crystal, space group, case, method, remark, result
reaction in water from reactants Si(OH)₂(NH₂)₂ and H₃PO₄ to products NH₃ and Si(OH)₂(NH₂)(OP(O)(OH)₂), -, "1 M undissociated species in pure water, implicit solvent only", r²SCAN-D4/SMD//B3LYP-D4, checked against only a few measurements, G(products) − G(reactants) at 25 °C -59.4 kJ mol⁻¹
surface step CH₃C* + O* → CH₂C* + OH* on the (111) face of platinum, -, -, RPBE//rev-vdW-DF2, -, activation barrier from reactants adsorbed at infinite separation 1.64 eV
MoF₂* → MoF* + F* on Mo(110) precovered with 6.2 I/nm², -, in-plane cell area 1.12 nm², harmonic transition-state theory on r²SCAN+rVV10//rev-vdW-DF2, the same calculation in rev-vdW-DF2 missed its lab check on clean surfaces' barriers; the saddle has no imaginary mode on a rigid slab, "log10 k_fwd (s⁻¹) at 200 °C 8.0; log10 k_fwd (s⁻¹) at 300 °C 8.9; log10 k_fwd (s⁻¹) at 400 °C 9.5; log10 of the reverse rate constant in s⁻¹ at 300 °C, per site at unit coverages 7.3"
graphite(0001), -, "one impact of a neutral 14 eV Ar atom, incident at 60° from the normal, on a line that passes 1.38 Å from C at the top and 1.31 Å from C at the top, slab at 0 K, depths below the host's highest atom, negative above it", r²SCAN molecular dynamics, "one trajectory, not a mean", slab kinetic energy at 1.3 fs 0.00 eV; slab kinetic energy at 9.2 fs 0.00 eV; slab kinetic energy at 17.1 fs 0.01 eV; slab kinetic energy at 25.1 fs 0.05 eV; slab kinetic energy at 33.4 fs 0.25 eV; slab kinetic energy at 42.1 fs 0.82 eV
orthorhombic Ta₃N₅ (tantalum(V) nitride), Cmcm, "substitutional B impurity at the N site, substitutional on Wyckoff site 4c, surrounded by 4 tantalum atoms at a mean 2.14 Å, atoms taken from and returned to the pure elements", HSE, a lower state may be missing; an unsure finite-size correction; not checked against measurements, "defect formation enthalpy with the Fermi energy at midgap -0.36 eV; lowest-formation-energy charge state at midgap 6 e; defect formation energy ΔH_D,q (q = +6, E_F = E_V) -7.17 eV"
SiO₂(101) (α-cristobalite) with a surface hydroxyl density of 4.9 nm⁻² in the form of single silanols, -, "etch step (*O)2(*S)SiF + HF(g) + HF(g) → (*O)(*S)SiF2 + *OH + HF(g) (HF breaking the Si-O back bond, with a second HF as the proton's relay; S in place of one of the site's O neighbours), surface area of 1.63 nm² per cell", ωB97M-V//r²SCAN+rVV10 with a CCSD(T) cluster correction, r2SCAN+rVV10 missed its lab check on barriers; a higher saddle may lie on the way, intrinsic barrier from the adsorbed state 1.87 eV; TS energy relative to separated reactants 0.71 eV; reverse activation barrier relative to the adsorbed products 1.05 eV
gaseous AsF2Cl⁻, -, "doublet, anion of: chlorodifluoroarsine", ωB97X-D3(BJ), -, q_Hirshfeld(As) 0.16 e; least positive fluorine partial atomic charge (Hirshfeld) -0.35 e; most positive fluorine Hirshfeld atomic charge -0.25 e; q_Hirshfeld(Cl) -0.57 e; Hirshfeld spin population on the As atom 0.83; lowest spin population on an individual fluorine atom from Hirshfeld analysis 0.06
M-phase (P21/c) HfO₂ (1̄11) film with 6 layers of metal ions and vacuum on both sides, -, clean surface, r²SCAN+rVV10, not checked against measurements, "tensile (+) or compressive (−) surface stress along the cell's 6.69 Å axis 3.92 N/m; surface stress σ_s perpendicular to the 6.69 Å cell vector (negative if compressive) 2.38 N/m; absolute off-diagonal component of the surface stress tensor, with one axis along the 6.69 Å cell edge 0.09 N/m"
CO on fluorinated wurtzite ZnO(101̄0) with 11.9 F/nm², -, molecularly adsorbed at 0.75 per nm², RPBE-D3//r²SCAN+rVV10, "not checked against measurements; the surface is metastable, as it has a lower form; a bond of the surface opens", binding energy to the surface (negative if bound) 0.08 eV
amorphous indium gallium zinc oxide with an atomic ratio of In:Ga:Zn = 10:1:1, -, "O atom (bonded to 4 In; 2.68 Å from the defect) at an O vacancy (charge +2; the missing O was bonded to 4 In; nearest metals In at 2.3 Å, In at 2.4 Å, In at 2.4 Å, In at 2.8 Å and In at 3.4 Å)", r²SCAN, "not checked against measurements; a learned potential made the glass; without the cell's charged background, about 0.2 eV higher per unit of positive charge; with the core hole its sign may differ", "O 1s binding energy shift in the initial-state approximation, relative to the O mean in the pristine film 0.43 eV; O 1s binding energy shift without final-state effects, relative to the same atom in the absence of the defect 0.43 eV"
antiparallel bilayer of ZrS2 on H-MoTe2 midway between AbA BaC and AbA CbA stacking, -, "stacking sequence read from the bottom up, capital letters denote anions, lattice-matched by strain", HSE06-D3(BJ) on r²SCAN+rVV10 geometries, "not checked against measurements; sensitive to the layer spacing, which this method didn't relax", stacking energy relative to AbA BaC 13.12 meV per unit cell
3-hexyne adsorbed on bare W(110), -, molecularly adsorbed at 0.88 per nm², vdW-DF2, the same calculation in r2SCAN+rVV10 missed its lab check, binding energy to the surface (negative if bound) -3.00 eV
a free-standing (001) film of 6 cation layers cut from θ (C2/m) Al2O3, -, "indexed on a 11.8 × 2.9 × 5.6 Å cell, at -2% biaxial strain, bare", one-shot HSE06 on r²SCAN+rVV10 orbitals and geometries, not checked against measurements, "surface energy per unit area (mean of both faces, relative to the equally strained crystal) 2.19 J m⁻²; energy relative to the bulk α (corundum, R-3c) phase without strain 447.9 meV per cation; energy of the equally strained crystal that it was cut from relative to the bulk α (corundum, R-3c) phase without strain 74.8 meV per cation"
"Rh adatom on freestanding pristine h-BN monolayer, biaxially stretched by 6%", -, "adsorption site, 72-atom periodic sheet", HSE06+rVV10 on r²SCAN+rVV10 geometries, -, "top filled electronic level, measured from the vacuum level on the side where the atom sits -5.28 eV; lowest unoccupied molecular orbital (LUMO) energy with respect to the vacuum on the atom's side of the sheet -2.61 eV"
intermediate in the aqueous cleavage of the Si-C bond of SiF3-CH3 (a cluster model of a low-k organosilicate) by HF, -, "2 further explicit waters, etchant at 1 mol/L, associative path; at this point: adduct", ωB97M-V/SMD//B3LYP-D4, -, Si–C(leaving group) Wiberg bond index 0.79; net atomic charge of the silicon centre from intrinsic atomic orbitals 1.96 e; IAO partial charge of the leaving carbon atom -0.95 e
amorphous In-Zn oxide (In:Zn = 1:1), -, "O atom (bonded to 3 In and 1 Zn; 3.86 Å from the defect) at interstitial H (charge -1; as a hydroxyl; nearest metals Zn at 2.5 Å, Zn at 2.5 Å, Zn at 2.6 Å, In at 2.6 Å and In at 2.6 Å)", r²SCAN, "not checked against measurements; a learned potential made the glass; metals trap two of the electrons, and in HSE06 such forms are almost never as stable as charge +1; without the cell's charged background, about 0.2 eV higher per unit of positive charge; with the core hole its sign may differ", "O 1s binding energy shift in the initial-state approximation, relative to the O mean in the pristine film -0.51 eV; O 1s binding energy shift without final-state effects, relative to the same atom in the absence of the defect 0.10 eV"
cubic yttria, Ia3̄, "substitutional Ga impurity at the Y site, Wyckoff 8a site with 6 O neighbours, mean distance 2.28 Å, under the most favourable growth conditions, Δμ_Ga = -3.83 eV and Δμ_Y = -8.04 eV relative to the elemental phases", r²SCAN with HSE06 band edges + a polaron self-interaction correction, not checked against measurements, "defect formation energy ΔH_D,q (q = +1, E_F = E_V) 0.59 eV"
B-tantala, C2/c, "Na in an interstitial position, chemical potentials referenced to the elemental phases", r²SCAN with HSE06 band edges, a lower state may be missing; not checked against measurements, defect formation enthalpy with the Fermi energy at midgap -1.97 eV; lowest-formation-energy charge state at midgap 1 e
a-InGaZnO₄ cooled at a rate of 270 × 10¹² K/s, -, "Ga atom (bonded to 4 O and 1 H; to 5 O without the defect; 1.72 Å from the defect) at an O vacancy holding one H (charge -1; as H on metal; the missing O was bonded to 1 In, 1 Ga and 1 Zn; nearest metals Zn at 1.5 Å, Ga at 2.0 Å, In at 2.8 Å, In at 3.2 Å and Ga at 3.3 Å)", r²SCAN, "not checked against measurements; a learned potential made the glass; it may ionize in a larger cell; metals trap two of the electrons, and in HSE06 such forms are almost never as stable as charge +1; without the cell's charged background, about 0.2 eV higher per unit of positive charge; with the core hole its sign may differ", "Ga 1s binding energy shift in the initial-state approximation, relative to the Ga mean in the pristine film 0.23 eV; Ga 1s binding energy shift without final-state effects, relative to the same atom in the absence of the defect 0.40 eV"
zinc-blende GeSi, F4̄3m, "substitutional Cd impurity at the Ge site, under the most favourable growth conditions for the dopant, Δμ_Cd = 0 eV and Δμ_Ge = 0 eV relative to the elemental phases", r²SCAN with HSE06 band edges, not checked against measurements, "defect formation energy ΔH_D,q (q = 0, E_F = E_V) 2.41 eV; defect formation energy ΔH_D,q (q = -1, E_F = E_V) 2.82 eV; defect formation energy ΔH_D,q (q = -2, E_F = E_V) 3.62 eV; defect formation enthalpy with the Fermi energy at midgap 2.27 eV"
gas-phase reaction Ti(N(CH3)2)4 → Ti(CH3NCH2)(N(CH3)2)2 + HN(CH3)2, -, -, transition-state theory on ωB97M-V//PBE0-D3(BJ) with Lindemann falloff, this method missed its lab check on main-group rates; the saddle lies below the separated products, lg(k/s⁻¹) at 300 °C in 100 Pa of N₂ -1.0
cubic Hg₃Tl, Pm3̄m, r2SCAN-optimized geometry, LAK + Boltzmann transport with a constant mean free path, the same calculation in r2SCAN missed its lab check, "295 K ordinary Hall coeff. (low field, − for electrons, + for holes) -6.31 ×10⁻¹⁰ m³/C"
S/Al(110) with 13.3 S atoms nm⁻² adsorbed on the originally clean surface, -, "reaction 1/2 S2(g) → S(surface), surface area of 0.90 nm² per cell", r²SCAN+rVV10, "this method missed its lab check; a rebuilt layer, which a real surface needn't reach", average reaction energy from zero to this coverage -2.69 eV; average reaction energy from 8.9 per nm² to this coverage -2.69 eV
AlSb, F-43m, "slip by 1/2[110] on (001), between atomic planes 1.54 Å apart", LDA on r²SCAN geometries, not checked against measurements, unstable stacking fault energy γ_usf with relaxation only normal to the slip plane 1516 mJ/m²
hexagonal GaN (gallium nitride), P6₃mc, "B4 structure, stretched in the [21̄1̄0] direction, other stresses relaxed to a constant 2 GPa hydrostatic tension, stress and strain as increments from the hydrostatic state", r²SCAN, not checked against measurements, tensile σ_ideal (first true-stress peak) 38.3 GPa; engineering strain corresponding to the ideal tensile strength 25 %
HF adsorbed on β-Si3N4(0001) with 6.0 Si-H and 6.0 NH per nm², -, "coverage 0.67 per nm², intact", RPBE-D3//r²SCAN+rVV10, not checked against measurements, binding energy to the surface (negative if bound) -0.39 eV
2H-tungsten diselenide, P6₃/mmc, "defect pair of a substitutional P impurity at the Se site and H in an interstitial position, 2H polytype, at the measured lattice, charge 0, C3v symmetry, local vibrational mode: the 3rd highest of 4", RPBE, -, harmonic frequency 402 cm^-1
"non-crystalline RuO₂ skin on Ru(0001) carrying 3.8 OH groups per nm² (native oxide of ruthenium, modelled)", -, "reaction OH* + BuPO3H2 → O2P(OH)Bu* + H2O (BuPO3H2 = butylphosphonic acid), in-plane cell area 1.57 nm², pressure of the gas 10 Pa", transition-state theory on rev-vdW-DF2//r²SCAN+rVV10, "this method missed its lab check on sticking probabilities; a lower, reacted state exists; its electronic state is in doubt; no saddle was found; one patch of a glass that a learned potential made; the path is probably at a poor site; with estimated vibrations", "log10 of the site-normalized net reaction rate in s⁻¹ at 150 °C, with competing channels neglected 2.8; log10 of the site-normalized net reaction rate in s⁻¹ at 250 °C, with competing channels neglected 4.2; log10 of the site-normalized net reaction rate in s⁻¹ at 350 °C, with competing channels neglected 4.0; log10 of the site-normalized net reaction rate in s⁻¹ at 450 °C, with competing channels neglected 3.7"
aqueous [VF6]³⁻, -, "octahedral, triplet", ωB97M-V/SMD//B3LYP-D4 with no outer waters, -, IAO charge on V 1.57 e; average net charge per F ligand from IAO population analysis -0.76 e; electron spin population at the vanadium centre 1.89
amorphous indium gallium zinc oxide with an atomic ratio of In:Ga:Zn = 3:1:2, -, "O atom (neighbours Zn at 2.01 Å (which has 4 O), Zn at 2.04 Å (4 O), In at 2.12 Å (5 O), In at 2.26 Å (6 O); H at 2.17 Å; 2.17 Å from the defect) at interstitial H (charge 0; as H on metal; nearest metals Zn at 1.8 Å, In at 2.3 Å, In at 2.8 Å, Zn at 3.0 Å and Ga at 3.1 Å)", HSE06 on r²SCAN geometries, a learned potential made the glass; the structure isn't a minimum in HSE06; this form is never the stable one in HSE06, isotropic ¹⁷O hyperfine constant a_iso -57.0 MHz; principal ¹⁷O hyperfine coupling constant of smallest magnitude -28.0 MHz; ¹⁷O HFC tensor principal value of intermediate magnitude -29.0 MHz; ¹⁷O hyperfine tensor eigenvalue of greatest magnitude -113 MHz
rock-salt magnesium oxide, -, "substitutional Ti impurity at the Mg site, [defect] = 1×10²⁰ cm⁻³, q = +2, ignoring scattering from mobile carriers", PBEsol (partly with r²SCAN force constants) + T-matrix and Boltzmann transport, the same calculation in r2SCAN missed its lab check on dopants that give free carriers; the defect's scattering is probably a little low, κ_lat at room temperature with boundary scattering (L = 20 nm) 16.7 W m⁻¹ K⁻¹; κ_lat at room temperature with boundary scattering (L = 100 nm) 26.1 W m⁻¹ K⁻¹; κ_lat at room temperature with boundary scattering (L = 1000 nm) 35.1 W m⁻¹ K⁻¹
V_O+H complex in a-InGaO with In:Ga = 1:2, -, "Fermi energy set to the CBM, with respect to ½O₂ and ½H₂", DD-PBE0, a learned potential made the glass; not checked against measurements, "standard deviation of the formation energy over sites, charge state +1 0.37 eV"